amorphous GaZnO_x (Ga/Zn = 5/1), Ga atom (neighbours O at 1.88, 1.89, 1.89 and 1.89 Å; nearest metal Ga at 2.99 Å; 1.97 Å from the defect) at an O vacancy (charge +1; the missing O was bonded to 3 Ga; nearest metals Ga at 1.8 Å, Ga at 2.0 Å, Ga at 2.3 Å, Ga at 3.2 Å and Ga at 3.7 Å) by LAK on r²SCAN geometries (remark: not checked against measurements; a learned potential made the glass; the isotropic part lacks core polarization; this form is never the stable one in HSE06) → ⁶⁹Ga isotropic hyperfine coupling constant 227 MHz, principal hyperfine parameter A_ii(⁶⁹Ga), smallest by absolute value 214 MHz, intermediate-magnitude principal value of the ⁶⁹Ga hyperfine tensor 215 MHz, ⁶⁹Ga hyperfine tensor eigenvalue of greatest magnitude 252 MHz
Ga2O3 in the amorphous phase, Ga atom (neighbours O at 1.81, 1.88, 1.89 and 1.93 Å; nearest metal Ga at 3.01 Å; 4.31 Å from the defect) at an O vacancy (charge +1; the missing O was bonded to 3 Ga; nearest metals Ga at 1.7 Å, Ga at 1.9 Å, Ga at 2.5 Å, Ga at 3.0 Å and Ga at 3.5 Å) by HSE06 on r²SCAN geometries (remark: not checked against measurements; a learned potential made the glass; this method's Ga and In couplings were 30 to 70% too small in two measured radicals; the isotropic part lacks core polarization; this form is never the stable one in HSE06) → ⁶⁹Ga isotropic hyperfine coupling constant 60.6 MHz, principal hyperfine parameter A_ii(⁶⁹Ga), smallest by absolute value 56.9 MHz, intermediate-magnitude principal value of the ⁶⁹Ga hyperfine tensor 57.4 MHz, ⁶⁹Ga hyperfine tensor eigenvalue of greatest magnitude 67.3 MHz
underdense amorphous InGaZnO4 of density 4.75 g/cm³, Ga atom (neighbours O at 1.79, 1.80 and 1.84 Å; nearest metal Zn at 2.85 Å; 1.9 Å from the defect) at an O vacancy (charge +1; the missing O was bonded to 2 In and 1 Ga; nearest metals In at 1.6 Å, Ga at 1.9 Å, Zn at 2.5 Å, In at 2.8 Å and Ga at 3.0 Å) by HSE06 on r²SCAN geometries (remark: not checked against measurements; a learned potential made the glass; this method's Ga and In couplings were 30 to 70% too small in two measured radicals; the isotropic part lacks core polarization; this form is never the stable one in HSE06) → ⁶⁹Ga isotropic hyperfine coupling constant 386 MHz, principal hyperfine parameter A_ii(⁶⁹Ga), smallest by absolute value 339 MHz, intermediate-magnitude principal value of the ⁶⁹Ga hyperfine tensor 342 MHz, ⁶⁹Ga hyperfine tensor eigenvalue of greatest magnitude 476 MHz